DFT results

* Fe⁻ production from gas-phase FeBr by electron attachment with Br atom loss: B2GP-PLYP-D3(BJ)//ωB97X-D3(BJ) (remark: not checked against measurements; includes a large, rough spin-orbit shift; a ground state's spin is unsure) thermochemical threshold at 0 K 2.74 eV
* the gas-phase dissociative ionization e⁻ + SnMe3(NH2) → SnMe3 + NH2⁺ + 2 e⁻: B2GP-PLYP-D3(BJ)//ωB97X-D3(BJ) (remark: not checked against measurements) thermochemical threshold at 0 K 14.36 eV
* gas-phase ion-pair formation e⁻ + ZnCl2(PMe3) → ZnCl(PMe3)⁺ + Cl⁻ + e⁻: r²SCAN-D4//ωB97X-D3(BJ) (remark: not checked against measurements) thermochemical threshold at 0 K 6.41 eV
* gas-phase dissociative electron attachment e⁻ + SiH3Et → SiH3⁻ + C2H5: PBE0-D3(BJ)//ωB97X-D3(BJ) (remark: not checked against measurements) thermochemical threshold at 0 K 2.11 eV
* gas-phase dissociative ionization e⁻ + Si(vinyl)F → SiF + C2H3⁺ + 2 e⁻: ωB97M-V//ωB97X-D3(BJ) (remark: not checked against measurements) thermochemical threshold at 0 K 12.18 eV
* gas-phase ion-pair formation e⁻ + GaMeI2 → GaI2⁻ + CH3⁺ + e⁻: CCSD(T)//ωB97X-D3(BJ) (remark: not checked against measurements) thermochemical threshold at 0 K 9.63 eV
* gas-phase dissociative ionization e⁻ + Cu(acac)(CO) → Cu(CO)⁺ + acac + 2 e⁻, acac: acetylacetonato: B2GP-PLYP-D3(BJ)//ωB97X-D3(BJ) (remark: not checked against measurements) thermochemical threshold at 0 K 11.37 eV
* polar dissociation of an isolated TaF5(PH3) molecule to TaF5⁻ and PH3⁺ by electron impact: PBE0-D3(BJ)//ωB97X-D3(BJ) (remark: not checked against measurements) thermochemical threshold at 0 K 9.19 eV
* the gas-phase dissociative ionization e⁻ + GeF4(SMe2) → GeF4 + Me2S⁺ + 2 e⁻: PBE0-D3(BJ)//ωB97X-D3(BJ) (remark: not checked against measurements) thermochemical threshold at 0 K 8.96 eV
* gas-phase electron-impact dissociative ionization e + SiH3I → SiH2I⁺ + H + 2e: PBE0-D3(BJ)//ωB97X-D3(BJ) (remark: not checked against measurements) thermochemical threshold at 0 K 11.33 eV
* gas-phase dissociative electron attachment e⁻ + ZrCpBr3 → ZrCpBr2 + Br⁻: B2GP-PLYP-D3(BJ)//ωB97X-D3(BJ) (remark: not checked against measurements) thermochemical threshold at 0 K 0.94 eV
* dissociative electron attachment to gas-phase PFBr yielding Br⁻ and PF: r²SCAN-D4//ωB97X-D3(BJ) (remark: not checked against measurements) thermochemical threshold at 0 K -0.35 eV